* Li-doped ZnTe (10^20.3 cm⁻³) grown at 1000 °C with an anion share of 1: our DFT code (r2SCAN) log10 of the hole concentration in cm⁻³ 20.27, log10 of the solubility limit in cm⁻³ 20.75, chemical-potential supersaturation -0.159 eV
* ZrSiTe [No. 139], (0 0 1)-oriented surface: r2SCAN+rVV10 surface energy 0.21 J m-2
* PbSiF₆ [No. 148]: r2SCAN meta-GGA ΔE_f -3.15 eV/atom
* KSi3P3 [P2/m], no spin: r2SCAN+rVV10 ΔE_f -0.35 eV/atom
* Zr₃ICl₂ [No. 12]: vdW-DF-cx ΔE_f -1.19 eV/atom
* scheelite-type CaMoO₄ [No. 88]: r2SCAN meta-GGA density 4.27 g/cc, formation energy with respect to competing phases -186 meV per atom, cohesive energy per atom 5.93 eV/atom [observed: density = 4.26 g/cm³ (powellite)]
* chalcopyrite BeSiAs₂: HSE06 hybrid DFT calculated band gap 1.66 eV
* 1.4 µm of InP, doped to 3e16 cm⁻³: DFT (PBEsol) energy relative to the phase-separated binaries 0.0 meV per atom
* Tl₂AlTeI₃ [No. 2]: r2SCAN+rVV10 ΔE_f -0.66 eV/atom
* ScOI [C2/m]: r2SCAN+D4 net magnetization 0.00 μB/atom
* AgRhF4 [P21/c]: PET-OMat, on slabs that it relaxed and DFT didn't weighted surface energy of the Wulff shape (slabs relaxed by MLIP only) 0.44 J m-2, A_hkl/A_total of the dominant {hkl} form in the Wulff construction (MLIP-only slab relaxation) 54 %, flatness of the equilibrium crystal shape from slabs relaxed only with a machine-learned interatomic potential 1.08, equilibrium morphology elongation from slabs optimized solely with a machine-learned force field 1.23, Wulff shape sphericity from slabs relaxed only with a machine-learned potential 0.88
* Ti4Ni4Si7 [I4/mmm]: r2SCAN meta-GGA net magnetization 0.00 μB/atom
* CsRu₂As₂ [No. 139]: r2SCAN+rVV10 calculated band gap 0.00 eV
* CaBe₂N₂ [No. 140]: the study of doping limits (r2SCAN, against HSE06's band edges) p-type doping limit relative to the valence band maximum 0.62 eV, n-type Fermi-level pinning position below the conduction band edge -0.37 eV
* WSiO₅ [No. 150]: r2SCAN+rVV10 net magnetization 0.00 μB/atom
* Cs2PdPt2Se4 [Fmmm]: r2SCAN+rVV10 ΔE_f -0.83 eV/atom
* RbLiMgO₂ [No. 119]: HSE06 hybrid DFT calculated E_g (direct) 5.23 eV
* K₃AlO₃ [No. 12]: r2SCAN+U ΔSCF, scaled to measurement estimated lowest Eu²⁺ 4f→5d absorption energy 2.41 eV
* half-Heusler FeTiTe: r2SCAN+rVV10 ΔE_f -0.44 eV/atom
* Pt3In/Re/Os(0001) at +2% strain, 250 °C: VASP (RPBE) lowest energy of exchange with the subsurface layer 1.85 eV, CO adsorption energy E_ads -0.828 eV, ν(M–CO) of atop CO 439 cm⁻¹, C–O stretching frequency of atop CO 2051 cm⁻¹
* RhTaO4 [I41md], (100) surface: r2SCAN+rVV10 VBM depth below vacuum 6.37 eV
* NiSi₂–silicon junction (A orientation, doping density 2.5 × 10²⁰ per cm³): our DFT code (LDA) electron barrier Φ_e 0.312 eV, work of separation 2.73 J m-2, depth of the electron chemical potential in the slab's own bands 0.00 eV, log10 of ρ_c for the p-type contact -8.93 Ω cm²
* Tl₂CuGaO₃ [No. 8]: HSE06+D3 average volume per atom 16.6 A^3/atom
* Tl3NbSe4 [I-43m]: HSE06 hybrid DFT calculated E_g (direct) 2.61 eV